DFT results

Task: estimate the r²SCAN+D3(BJ) result for Ga3Al5N8 (No. 1) (P1-ordered, unlike-pair fraction 58%) (remark: doubtful: it includes the strain energy of another functional's geometry).
Answer: ΔE relative to the Pm ordered structure (50% unlike pairs) -5.325 meV atom⁻¹